Compound	Symmetry	Case	Method	Remark	Result
Na2Mg2FeH8	Pbam	-	r2SCAN	-	electronic permittivity 3.56; ionic permittivity 6.07; refractive index 1.89; birefringence 0.150; reflectance below the gap 0.094; electronic polarisability 13.9 Å³ per formula unit
AuCl	I41/amd	-	r²SCAN+rVV10 and r²SCAN	-	electron Frohlich coupling 0.177; electron polaron binding 3.6 meV; electron polaron mass 0.19 m_e; hole Frohlich coupling 0.347; hole polaron binding 7.2 meV; hole polaron mass 0.45 m_e
Ca2MnAs2	Cmc2_1	T/K = 300	r2SCAN	-	frequency below which heat is carried (50%) 51 cm-1; frequency below which heat is carried (90%) 129 cm-1
Na3Sc(BO3)2	P2_1/c	-	r2SCAN	-	rms displacement along one axis at 0 K (Na) 0.069 Å; rms displacement along one axis at 0 K (Sc) 0.042 Å; rms displacement along one axis at 0 K (B) 0.053 Å; rms displacement along one axis at 0 K (O) 0.063 Å
AgBiOS	P4/nmm	electrons	r²SCAN with spin–orbit coupling	The undoped crystal's own electrons and holes change the coefficient by 10 μV/K or more up to 10¹⁸ per cm³ at 900 K, and the second set's often at heavier doping and lower temperature too. Those values hang on the gap, and on giving electrons and holes the same relaxation time. r2SCAN usually makes a gap too narrow. HSE06 gives these bands a gap of 1.12 eV	Seebeck coefficient at 900 K (doping 1e+18 per cm³) -258 μV/K; Seebeck coefficient at 900 K (doping 1e+19 per cm³) -298 μV/K; Seebeck coefficient at 900 K (doping 1e+20 per cm³) -146 μV/K
Li2Ag3PuO6	C2/m	-	r2SCAN	-	rms displacement along one axis at 0 K (Li) 0.089 Å; rms displacement along one axis at 0 K (Ag) 0.043 Å; rms displacement along one axis at 0 K (Pu) 0.027 Å; rms displacement along one axis at 0 K (O) 0.059 Å
CaCu2O3	Pmmn	O 1s XPS peak	HSE06	-	binding energy from the valence band top 527.07 eV
BiInS2	C2/m	-	r²SCAN with spin–orbit coupling	The undoped crystal's own electrons and holes change the coefficient by 10 μV/K or more up to 10²⁰ per cm³ at 300 K, up to 10²⁰ at 600 K and up to 10²⁰ at 900 K, and the second set's often at heavier doping and lower temperature too. Those values hang on the overlap, and on giving electrons and holes the same relaxation time. r2SCAN can close a real gap. HSE06 gives these bands no gap	undoped carriers of each sign (300 K) 1.2e+20 per cm³; undoped carriers of each sign (600 K) 1.5e+20 per cm³; undoped carriers of each sign (900 K) 2e+20 per cm³